Formula & Symmetry & Method & Result \\
\hline
C$_5$H$_{12}$MgN$_2$O$_9$ & P$\bar{1}$ & r2SCAN with spin–orbit coupling & spin splitting of the valence band 0.00 meV; spin-splitting parameter α of the valence band 0.00 eV Å; CB spin splitting 0.00 meV; conduction band spin splitting parameter α$_c$ 0.00 eV Å \\
Rb$_6$MgF$_8$ & Fm$\bar{3}$m & r2SCAN with spin–orbit coupling & spin splitting of the valence band 0.00 meV; spin-splitting parameter α of the valence band 0.00 eV Å; CB spin splitting 0.00 meV; conduction band spin splitting parameter α$_c$ 0.00 eV Å \\
KBiGeTe3 & P3m1 & r2SCAN with spin–orbit coupling & spin splitting of the valence band 140 meV; CB spin splitting 0.00 meV; conduction band spin splitting parameter α$_c$ 0.15 eV Å \\
Sr$_2$P$_2$TeO$_9$ & P$\bar{1}$ & r2SCAN with spin–orbit coupling & spin splitting of the valence band 0.00 meV; spin-splitting parameter α of the valence band 0.00 eV Å; CB spin splitting 0.00 meV; conduction band spin splitting parameter α$_c$ 0.00 eV Å \\
ordered Cs$_{0.5}$Rb$_{0.5}$C & Pnma & r2SCAN with spin–orbit coupling & spin splitting of the valence band 0.00 meV; spin-splitting parameter α of the valence band 0.00 eV Å; CB spin splitting 0.00 meV; conduction band spin splitting parameter α$_c$ 0.00 eV Å \\
CaB$_4$Se$_7$ & Pmn2$_1$ & r2SCAN with spin–orbit coupling & spin splitting of the valence band 0.00 meV; CB spin splitting 8 meV \\
Li4MgPoO6 & C2 & r2SCAN with spin–orbit coupling & spin splitting of the valence band 0.00 meV; CB spin splitting 0.00 meV \\
SrS$_2$ (strontium disulfide) & C2/c & r2SCAN with spin–orbit coupling & spin splitting of the valence band 0.00 meV; spin-splitting parameter α of the valence band 0.00 eV Å; CB spin splitting 0.00 meV; conduction band spin splitting parameter α$_c$ 0.00 eV Å \\
LiBiZnF6 & P-31c & r2SCAN with spin–orbit coupling & spin splitting of the valence band 0.00 meV; spin-splitting parameter α of the valence band 0.00 eV Å; CB spin splitting 0.00 meV; conduction band spin splitting parameter α$_c$ 0.00 eV Å \\
Ag$_2$BiScSe$_4$ & P2/m & r2SCAN with spin–orbit coupling & spin splitting of the valence band 0.00 meV; spin-splitting parameter α of the valence band 0.00 eV Å; CB spin splitting 0.00 meV; conduction band spin splitting parameter α$_c$ 0.00 eV Å \\
C$_{10}$H$_{14}$Cl$_2$F$_5$N$_3$Ti & C2/c & r2SCAN with spin–orbit coupling & spin splitting of the valence band 0.00 meV; spin-splitting parameter α of the valence band 0.00 eV Å; CB spin splitting 0.00 meV; conduction band spin splitting parameter α$_c$ 0.00 eV Å \\
C10H22Cl4Cu2N2 & P21/c & r2SCAN with spin–orbit coupling & spin splitting of the valence band 0.00 meV; spin-splitting parameter α of the valence band 0.00 eV Å; CB spin splitting 0.00 meV; conduction band spin splitting parameter α$_c$ 0.00 eV Å \\
YBi(PO$_4$)$_2$ & I$\bar{4}$m2 & r2SCAN with spin–orbit coupling & spin splitting of the valence band 0.00 meV; CB spin splitting 100 meV \\
C$_4$H$_3$Cl$_4$O$_4$Rb & P$\bar{1}$ & r2SCAN with spin–orbit coupling & spin splitting of the valence band 0.00 meV; spin-splitting parameter α of the valence band 0.00 eV Å; CB spin splitting 0.00 meV; conduction band spin splitting parameter α$_c$ 0.00 eV Å \\
AgIrS2 & P63/mmc & r2SCAN with spin–orbit coupling & spin splitting of the valence band 0.00 meV; spin-splitting parameter α of the valence band 0.00 eV Å; CB spin splitting 0.00 meV; conduction band spin splitting parameter α$_c$ 0.00 eV Å \\
ScNbPt$_2$Sn$_2$ & Pmn2$_1$ & r2SCAN with spin–orbit coupling & spin splitting of the valence band 13 meV; spin-splitting parameter α of the valence band 0.19 eV Å; CB spin splitting 0.00 meV \\
TlHfPS$_5$ & P$\bar{1}$ & r2SCAN with spin–orbit coupling & spin splitting of the valence band 0.00 meV; spin-splitting parameter α of the valence band 0.00 eV Å; CB spin splitting 0.00 meV; conduction band spin splitting parameter α$_c$ 0.00 eV Å \\
Ag$_2$PbGeF$_8$ & P2/m & r2SCAN with spin–orbit coupling & spin splitting of the valence band 0.00 meV; spin-splitting parameter α of the valence band 0.00 eV Å; CB spin splitting 0.00 meV; conduction band spin splitting parameter α$_c$ 0.00 eV Å \\
La6Ge3S14 & P3 & r2SCAN with spin–orbit coupling & spin splitting of the valence band 8 meV; CB spin splitting 1 meV \\
AuCl (aurous chloride) & P4$_2$/ncm & r2SCAN with spin–orbit coupling & spin splitting of the valence band 0.00 meV; spin-splitting parameter α of the valence band 0.00 eV Å; CB spin splitting 0.00 meV; conduction band spin splitting parameter α$_c$ 0.00 eV Å \\
Rb3Lu(PO4)2 & P-3m1 & r2SCAN with spin–orbit coupling & spin splitting of the valence band 0.00 meV; spin-splitting parameter α of the valence band 0.00 eV Å; CB spin splitting 0.00 meV; conduction band spin splitting parameter α$_c$ 0.00 eV Å \\
C$_6$H$_2$O$_2$F$_4$ & P2$_1$/c & r2SCAN with spin–orbit coupling & spin splitting of the valence band 0.00 meV; spin-splitting parameter α of the valence band 0.00 eV Å; CB spin splitting 0.00 meV; conduction band spin splitting parameter α$_c$ 0.00 eV Å \\
NaCuZrSe$_2$S & Cmcm & r2SCAN with spin–orbit coupling & spin splitting of the valence band 0.00 meV; spin-splitting parameter α of the valence band 0.00 eV Å; CB spin splitting 0.00 meV; conduction band spin splitting parameter α$_c$ 0.00 eV Å \\
C$_2$H$_{12}$Br$_4$HgN$_6$ & C2/c & r2SCAN with spin–orbit coupling & spin splitting of the valence band 0.00 meV; spin-splitting parameter α of the valence band 0.00 eV Å; CB spin splitting 0.00 meV; conduction band spin splitting parameter α$_c$ 0.00 eV Å \\